First-principles data

rhombohedral ordered AlAs0.4Sb0.6 (space group #166), -1% uniaxial strain along [0001] by r2SCAN meta-GGA -> V/N 21.2 Å³/atom
tetragonal AgCuInGaSe4 (space group #82), +1% biaxial strain in the (100) plane by r²SCAN0 -> calculated direct band gap 1.907 eV
rhombohedral Pb3Ge2O7 (space group #167) by SevenNet-0 (machine-learned potential) -> Hill shear modulus 8.59 GPa, polycrystalline Young's modulus (Hill) 22.51 GPa, elastic constant C11 20.44 GPa, elastic constant C12 9.37 GPa, elastic constant C13 22.02 GPa, elastic constant C33 82.31 GPa
tetragonal Sr2Pd4As3Bi (space group #115) by PET-MAD-S 1.6 (machine-learned potential) -> min. optical phonon freq. at Γ (imag. as negative) 40.18 1/cm
orthorhombic CH4N2O (space group #62) by r²SCAN+D3(BJ) -> hole effective mass (harmonic mean over directions) 2.912 m0
MoCrPt6 (space group P4/mmm), +3% biaxial strain in the (100) plane, other dimensions held by DFT (PBEsol) -> net magnetic moment μ 0.53 μB/atom
tetragonal BaMn2PSb (space group #107), no spin by MVS -> density of states N(E) averaged over approximately E_F ± 0.4 eV 1.187 states/eV per atom
rhombohedral Mg3Al2O6 (space group #160) by MACE-MPA-0 (machine-learned potential) -> V/N 11.0 Å³/atom
triclinic Na3BrI2 (space group #1), P1 order with 50% unlike pairs by MACE-MPA-0 (machine-learned potential) -> bulk modulus B_0 12 GPa
Zr2TaCu3 (space group P4/mmm) by HSEsol (remark: doubtful: the cells may be in different spin or electronic states, so their differences needn't come from the stated change) -> density of states N(E) averaged over approximately E_F ± 0.2 eV 0.841 states/eV per atom
triclinic C8H7BrO2 (space group #2), -2% biaxial strain in the (001) plane by rVV10 -> E_strained − E_unstrained 0.488 meV per atom, average of the two in-plane principal stresses (tension taken as positive) -0.417 GPa
tetragonal La2CoNiC (space group #123) by r²SCAN+rVV10 -> density of states N(E) averaged over approximately E_F ± 0.2 eV 0.543 states/eV per atom
Mn2Fe5Ni (space group P4mm) by MEAM (force field) -> elastic constant C44 106.7 GPa, Poisson's ratio from the Hill-averaged bulk and shear moduli 0.320, v_L (polycrystal) 5.620 km s⁻¹, transverse sound velocity v_t of the polycrystalline aggregate 2.895 km s⁻¹, θ_D from the mean sound velocity 423.8 K
rhombohedral CS14 (space group #166), at 1.5 GPa by DFT-LDA -> CBM effective mass 0.52 m0
orthorhombic C2N2Se3 (space group #62), at 3 GPa by HSE06+D3(BJ) (remark: doubtful) -> hole effective mass (harmonic mean over directions) 1.058 m0
tetragonal Ta8Ru3Cd (space group #123) by MACE-MPA-0 (machine-learned potential) (remark: without LO-TO splitting) -> ω_max(Γ) 180 1/cm